Computed values

Within HSE06, the BaCa2Ge3O9 (001) surface (space group P-1, triclinic) (terminated by O over 2 O, from the bulk band edges) is found to have an electron affinity of 1.65 eV.
Within r2SCAN+rVV10, the HgInPSe (11-20) surface (space group R3m, rhombohedral) (terminated by HgInPSe over HgInPSe, from the bulk band edges) is found to have an electron affinity of 5.16 eV.
Within HSE06, the BeS (001) surface (space group P42/mnm, tetragonal) (terminated by BeS over BeS, from the bulk band edges) is found to have an electron affinity of 2.61 eV.
the delafossite CuTaN2 (01-15) surface (terminated by a half-occupied layer of Cu over TaN2, from the bulk band edges) was studied in r2SCAN, where its electron affinity equals 3.82 eV.
the InGeS3 (2-1-15) surface (space group P-31m, trigonal) (terminated by 0.5 S (out of InGeS3) over Ge0.5S1.5 (out of InGeS3), InGe0.5S1.5 (out of InGeS3), InGeS2.5 (out of InGeS3) and InGeS3, from the bulk band edges) was studied in r2SCAN+rVV10, where its electron affinity equals 5.46 eV.
the CsCdAuS2 (241) surface (space group Cmme, orthorhombic) (terminated by S over Cs, from the bulk band edges) was studied in r2SCAN+rVV10, where its electron affinity equals 2.26 eV.
the BeGeAs2 (101) surface (space group I-42d, tetragonal) (terminated by a half-occupied layer of As over Be, from the bulk band edges) was studied in HSE06, where its electron affinity equals 3.57 eV.
the LiSr2ReN4 (10-2) surface (space group P21/m, monoclinic) (terminated by SrN (out of Sr2N) over Sr (out of Sr2N) and N, from the bulk band edges) was studied in HSE06, where its electron affinity equals 0.56 eV.
Within r2SCAN+rVV10, the AgGaGeSe4 (001) surface (space group I-4, tetragonal) (terminated by a half-occupied layer of Ge over 2 Se, from the bulk band edges) is found to have an electron affinity of 4.21 eV.
Within HSE06, the Ba(OH)2·H2O (110) surface (space group Pmc21, orthorhombic) (terminated by O (out of OH) over H (out of OH) and BaH, from the bulk band edges) is found to have an electron affinity of -0.18 eV.
Within HSE06, the Bi10O12(SeO4)3 (100) surface (space group C2, monoclinic) (terminated by O over Bi, from the bulk band edges) is found to have an electron affinity of 3.33 eV.
the ordered CdTe0.75S0.25 (100) surface (space group Pmn21, orthorhombic) (terminated by Cd2TeS over Cd, from the bulk band edges) was studied in r2SCAN+rVV10, where its electron affinity equals 4.36 eV.